Computed values

ordered In0.5Al0.5P0.5As0.5 (R3m, #160) by LDA => ΔHf -0.36 eV per atom
ordered PbSbO2Br0.5Cl0.5 (Amm2, #38), +1.6% uniaxial strain along [001] by r2SCAN => longest Cl bond length in the first coordination shell 3.812 Å, mean lateral strain ε_lat -0.294 %
Sc2MgZn (P4/mmm) by r2SCAN => electrical resistivity at 300 K 41.4 micro-ohm cm
MgSe (R3m, #160), +0.8% uniaxial strain along [1-100] by PET-MAD-S 1.6+D3(BJ) (machine-learned potential) => lowest optical phonon frequency at Γ (imaginary shown as negative) 50.90 cm-1, Tr(κL)/3 at room temperature 16.93 W/mK, in-plane (⊥ c) lattice thermal conductivity at room temperature 18.02 W/mK, c-axis lattice thermal conductivity at room temperature 14.77 W/mK, Tr(κL)/3 at room temperature with zero isotopic mass variance 18.46 W/mK